Simulation summary

r2SCAN+U run on CaMn2(P2O7)2 (space group P1, No. 1) finished: separation of the two highest valence bands in the VBM spin channel = 0.04 eV
r2SCAN+U run on KPbPuCl6 (space group P42nm) finished: number of electrons in occupied 5f states per Pu atom = 5.2, centre of gravity of the occupied Pu 5f states with respect to the top of the valence band = -0.50 eV, number of electrons in occupied 3p states per Cl atom = 5.5, centre of gravity of the occupied Cl 3p states with respect to the top of the valence band = -2.52 eV
DFT (r2SCAN) run on Ag3Zn4In (space group Pmma, No. 51) finished: absorption cross section per unit volume of a small sphere in water from 400 to 700 nm = 8.1 μm²/μm³, absorption cross section per unit volume of a small sphere in water from 700 to 1350 nm = 2.8 μm²/μm³
DFT (r2SCAN) run on BaSr3In3 (space group R-3m) finished: plasma frequency = 2.95 eV, v_F,rms = 4.12 ×10⁵ m/s, ρ_0λ product = 25.8 ×10⁻¹⁶ Ω m², smallest principal plasma frequency = 2.90 eV, maximum Drude plasma frequency = 3.05 eV, resistivity × MFP along the best axis = 24.1 ×10⁻¹⁶ Ω m²
DFT (r2SCAN) run on Ti2Mo5 (space group R-3m, No. 166) finished: number of electrons in occupied 3d states per Ti atom = 2.8, barycentre of the filled part of the Ti 3d band referenced to the Fermi energy = -1.59 eV, number of electrons in occupied 4d states per Mo atom = 5.3, barycentre of the filled part of the Mo 4d band referenced to the Fermi energy = -2.22 eV
DFT (r2SCAN) run on (NH4)2Ge7O15 (space group C2/c) finished: mean atomic volume = 11.0 Å³/atom
DFT (r2SCAN) run on Mg5Au2Ga5 (space group C2/m) finished: reflectivity at 450 nm = 70 %, reflectivity at 550 nm = 70 %, reflectivity at 633 nm = 69 %, reflectivity at 650 nm = 70 %
hybrid DFT (HSE06) run on Ba3SeS2 (space group Immm, No. 71) finished: calculated lowest direct bandgap = 3.10 eV, calculated E_g^SOC = 2.87 eV
DFT (r2SCAN) run on YPtAsO (space group P4/nmm, No. 129) finished: Im ε_inter at ħω = 3 eV = 8.5, Im ε_inter at ħω = 5 eV = 7.0
hybrid DFT (HSE06) run on C12H18Dy2N2NiO20 (space group P-1, No. 2) (remark: 4f moments left out) finished: maximum absolute local magnetic moment on Ni (atomic-sphere integration) = 1.70 μ_B
DFT (r2SCAN) run on La4Pd3Ge (space group Pmm2, No. 25) finished: CIELAB lightness = 75, colour parameter a* = 0.00, yellowness (b*) = 6, C*_ab = 6
DFT (r2SCAN) run on ErOF (erbium oxyfluoride) (space group R-3m, No. 166) finished: bulk modulus B_0 = 160 GPa